Computed values

compound	symmetry	functional	shear modulus [GPa]	E [GPa]
Co4Pt5	I4/mmm	r2SCAN	97	257
Ge3Ti4V	P-31m	r2SCAN	86	215
Li2Ba4Cd3P6	Cmcm	r2SCAN	35	84
TiTa4Nb4	I4/mmm	r2SCAN	43	120